Simulation summary

With PBE, we obtain for a sheet of Sn2Ge2Se7O (remark: doubtful: the cell and its end members may not have kept one structure) a ΔE_mix vs. isostructural 2D SnGeO4 and 2D SnGeSe4 of 75.83 meV atom⁻¹.
Calculations on a sheet of Sn2Ge2Se5O3 with PBEsol (remark: doubtful: the cell and its end members may not have kept one structure) yield a ΔE_mix vs. isostructural 2D SnGeO4 and 2D SnGeSe4 of 176.0 meV atom⁻¹.